crystal	symmetry	system	method	remark	result
gas-phase complex formed between RhCl3 and (CH3)2NNH2 before protolysis releases HCl and leaves Rh(CH3N(CH3)NH)Cl2	-	spin multiplicity 1	PW6B95-D3(BJ)//ωB97X-D3(BJ)	not checked against measurements; a ground state's spin is unsure	H$_{rel}$ (298 K, separated reactants as zero) -182.8 kJ mol⁻¹
gas-phase formation of RhBr(CO)$_4$ and H$_2$ from RhH(CO)$_4$ and HBr by protonolysis	-	-	PBE0-D3(BJ) on a saddle from the learned potential OrbMol-v2	not checked against measurements; DFT didn't confirm this saddle	saddle-point electronic energy on the singlet PES relative to the reactant asymptote 121.5 kJ mol⁻¹
(11$\bar{2}$0) 4H-SiC with a nitrided SiO$_2$ dielectric	-	N atom (bonded to 1 H at 1.03 Å and 3 Si at 1.84 to 1.90 Å; bonded to the added H; 0.8 Å into the 4H-SiC from the interface) at interstitial H (charge +1; 0.1 Å into the amorphous SiO2 from the interface) in a stack	r2SCAN ΔSCF on HSE06 geometries	atoms' shifts narrowly missed their lab check; one small model of the interface	binding-energy separation between the N 1s core level and the 4H-SiC VBM (calibrated with one measured line) 399.34 eV
hexagonal P1 Ru1 Ti1	P$\bar{6}$2m	-	RPBE + Boltzmann transport	the same calculation in r2SCAN missed its lab check; the phonons aren't converged; the lattice has imaginary phonons at 295 K in one or more functionals; the mean free path is too short for Boltzmann transport to be reliable	a-axis phonon-limited resistivity at 373 K 831 μΩ cm; c-axis phonon-limited resistivity at 373 K 213 μΩ cm; direction-averaged phonon-limited resistivity at 373 K 422 μΩ cm
H$_2$_ads → 2 H_ads on Mo(110) (preadsorbed acac, 2.3 nm⁻²)	-	1.75 nm² cell, acac: acetylacetonate	RPBE//rev-vdW-DF2	not checked against measurements; the layer has a lower arrangement that the search missed	reaction energy for separately adsorbed reactants and products -0.75 eV
SiH$_2$Cl$_2$ adsorbed on an IrSi(011) slab (axes b < a < c), Si-terminated and precovered with 7.6 Si per nm²	-	lateral cell area: 1.57 nm²	r2SCAN+rVV10//rev-vdW-DF2	the same calculation in rev-vdW-DF2 missed its lab check on clean surfaces; an adsorbed state may be short-lived	ΔΔE_ads vs. clean surface (positive = weaker binding) 0.06 eV
gaseous AsH2(NMe2)	-	name: (dimethylamino)arsine	binary-encounter-Bethe (BEB) theory on G0W0 levels//ωB97X-D3(BJ)	not checked against measurements	σ$_{ion}$ (total, electron impact, 10 eV) 0.197 Å²; σ$_{ion}$ (total, electron impact, 12 eV) 0.874 Å²; σ$_{ion}$ (total, electron impact, 15 eV) 2.35 Å²; σ$_{ion}$ (total, electron impact, 20 eV) 5.40 Å²; σ$_{ion}$ (total, electron impact, 30 eV) 9.70 Å²; σ$_{ion}$ (total, electron impact, 50 eV) 12.9 Å²
amorphous In-Ga-Zn oxide (In:Ga:Zn = 1:4:1)	-	O atom (neighbours Ga at 1.93 Å (which has 5 O), In at 2.11 Å (6 O), In at 2.27 Å (6 O)), defect-free, quenched sample 2, 1 eV broadening, energy scale calibrated to ZnO's measured peak	r2SCAN with a full core hole	not checked against measurements; a learned potential made the glass	O K-edge XANES peak height (absolute cross section, peak 1 of 5) 0.92 Mb; oxygen K-edge photoabsorption cross section at peak 2 of 5 0.80 Mb; photoabsorption cross-section σ at the 3rd of 5 O K-edge peaks 0.77 Mb; cross section at the 4th of 5 maxima in the O K-edge XANES 0.47 Mb; cross section at the 5th of 5 maxima in the O K-edge XANES 0.44 Mb
reaction of In(OH)$_2$(H$_2$O)–NHIn(OH)$_2$(H$_2$O) (model compound for InN) with HF and the H$_3$O⁺ ion that cleaves the In–N linkage in water	-	route starting with metal binding of the new group, in 1 M pre-associated etchant with 3 extra explicit solvent waters	LC-ωPBE-D3(BJ)/SMD//B3LYP-D4	this method missed its lab check; the change with temperature is unreliable; the metal has fewer neighbors than in many solids, so may react far more easily than its film; the metal may hold too few waters; ωB97M-V's barriers on metals are below measured ones; forms with a further bridge, which can be much lower, were left out	log10 of the pseudo-first-order Eyring rate constant per bond in s⁻¹ at 80 °C and 1 mol/L preassociated etchant 1.4
c-boron nitride	-	S$_{\mathrm{N}}$–v$_{\mathrm{B}}$ center, charge -2, atom: N with 3 B at 1.47 Å, 1.7 Å from the defect	HSE06 ΔSCF on r2SCAN geometries	such values missed their lab check	N 1s core-level shift (CLS) referenced to the ideal bulk crystal -3.63 eV
hydroxylated rutile SnO2(110), with 4.7 terminal OH and 4.7 bridging OH per nm²	-	ordered monolayer of the silanetriol C8H20O3Si (O-H* + R-Si(OH)3 → O-Si(OH)2R* + H2O, R = octyl), areal density 3.11 nm⁻², 2-molecule supercell	BEEF-vdW on rev-vdW-DF2 geometries	this kind of calculation missed its lab check; sensitive to the slab's thickness; such changes were mostly too negative; the silanes aren't cross-linked	coating-induced vacuum level shift without band bending 0.21 eV
AlN(0001), with NH2 on three in four of the top Al atoms and NH3 on the rest, after adsorbing 4.0 HCl per nm²	-	1.00 nm² cell	r2SCAN+rVV10	from a provisional projection; the polar slab has an unscreened field	mean ICOHP per H–N bond, added H with 1 N neighbours -8.51 eV; mean ICOBI per H–N bond, added H with 1 N neighbours 0.80
CH$_3$O* dissociation to HCHO* + H* on the RuAl(110) surface exposing both Al and Ru	-	-	harmonic transition-state theory on rev-vdW-DF2	this method missed its lab check on barriers	log10 of the rate constant of the forward reaction in s⁻¹ at 200 °C 6.8; log10 of the rate constant of the forward reaction in s⁻¹ at 300 °C 7.8; log10 of the rate constant of the forward reaction in s⁻¹ at 400 °C 8.5; log10 of the reverse reaction rate per site in s⁻¹ at unit coverages and 300 °C 5.4
Ruddlesden-Popper Sr$_4$Ti$_3$O$_{10}$ with 1 La_Sr + 1 Sc_Ti in a supercell of 2 formula units	-	energetically preferred among sampled configurations, mechanically free, P1 structure	r2SCAN+rVV10	not checked against measurements; the Ruddlesden-Popper cell can't hold tilts that may lower it	La-site ECoN 9.6; largest La displacement magnitude u$_{max}$ from ideal positions 0.10 angstrom; mean bond distance around Ti 1.952 angstrom; shortest bond distance involving titanium 1.910 angstrom; Ti-site ECoN 5.9; largest Ti displacement magnitude u$_{max}$ from ideal positions 0.11 angstrom
reaction Ni(dmap)2* → Ni(dmap)* + dmap* on Ni/Si-terminated NiSi(111) precovered with 5.2 Cl per nm²	-	1.54 nm² cell, dmap: 1-dimethylamino-2-propoxide	rev-vdW-DF2	the layer rearranges into a higher form than its reference, and a lower one may exist; the search may have missed a lower arrangement of the layer; a lower path may have been missed	length of the breaking Ni-O bond in the transition state 2.48 angstrom; ν$_{imag}$ of the transition state (magnitude, slab frozen) 24 cm-1; q$_{Bader}$(ads) at the TS -1.42 e; zero-point energy correction to the forward activation energy -0.02 eV
A-lanthanum sesquioxide	-	Co$_{\mathrm{i}}$ defect	r2SCAN with HSE06 band edges	a lower state may be missing; less sure for a partly filled d or f shell; r2SCAN misplaces the host's 4f levels; the host's gap may be too narrow	(2+/3+) triple donor level above the valence band 1.18 eV; (2+/3+) triple donor level below the conduction band 4.10 eV; (+/2+) double donor level above the valence band 2.21 eV; (+/2+) double donor level below the conduction band 3.07 eV; (-/+) transition level above the valence band 3.89 eV; (-/+) transition level below the conduction band 1.39 eV